Simulation summary

When Sb substituting for Bi in CaBiS2Cl (space group C2/m) (1 in 6) is calculated with PBEsol, the energy of substitution is 0.3 eV.

We ran r²SCAN on the point defect Mg(In) (site 1 of 6) in In6N3PAs2 (space group P3m1) (1-in-18 replacement) and found that its energy of substitution is -0.6 eV.

When the point defect S(C) in Ti3AlC2 (space group P63/mmc) (1-in-16 replacement) is calculated with MACE-MPA-0 (machine-learned potential), the energy of substitution is 0.5 eV.

We ran HSE06 on the point defect Ge(Si) (site 3 of 3) in Ca2PtPd3Si4 (space group C222) (1-in-12 replacement) and found that its energy of substitution is 0.2 eV.

We ran HSE06 on the point defect Sb(Si) in SrRh6Ge3Si (space group P-6m2) (1-in-6 replacement) and found that its energy of substitution is 1.4 eV.

We ran SOGGA on the point defect Cu(Pd) in HfZr2Pd (space group P4/mmm) (1-in-8 replacement) (remark: doubtful: it includes the strain energy of another functional's geometry) and found that its energy of substitution is 1.1 eV.

We ran SevenNet-l3i5 (machine-learned potential) on the point defect Pt(Ni) in HfNi2Si2 (space group I4/mmm) (1-in-10 replacement) and found that its energy of substitution is -0.1 eV.

When the point defect P(N) (site 1 of 5) in TaW3MoN5 (space group P3m1) (1-in-20 replacement) is calculated with r²SCAN+D3(BJ)-ATM, the energy of substitution is 1.3 eV.

We ran r²SCAN on the point defect La(Y) in YGa3 (space group Pm-3m) (1-in-8 replacement) and found that its energy of substitution is 0.4 eV.

We ran r²SCAN+rVV10 on Ge substituting for Sn in Mg3RuPd2Sn3 (space group P-62m) (1 in 9) (remark: doubtful: it includes the strain energy of another functional's geometry) and found that its energy of substitution is 0.1 eV.

When Ca substituting for Ba in BaLaTi2O5 (space group P4/mmm) (1 in 4) is calculated with r²SCAN+D3(BJ)+SOC, the energy of substitution is 0.5 eV.

When the point defect Mn(Ge) (site 2 of 3) in CaGeO3 wollastonite (1-in-6 replacement) is calculated with revTPSS (remark: doubtful: it includes the strain energy of another functional's geometry), the energy of substitution is 1.1 eV.

We ran r²SCAN+D4 on As substituting for Se in a sheet of Bi2S2Se (1 in 7) and found that its energy of substitution is 2.0 eV.

We ran PET-OMat-S (machine-learned potential) on the point defect Cu(Pt) in Ir3Pt (space group I4/mmm) (1-in-8 replacement) and found that its energy of substitution is 0.2 eV.

When the point defect Te(S) (site 6 of 6) in Cd4Hg3S6Se (space group P1) (1-in-12 replacement) is calculated with r²SCAN+D3(BJ)-ATM (remark: doubtful: it includes the strain energy of another functional's geometry), the energy of substitution is 0.6 eV.

We ran PET-OMat-S (machine-learned potential) on Ni substituting for Ru in Ti3Ru (space group Cmcm) (1 in 8) and found that its energy of substitution is 0.9 eV.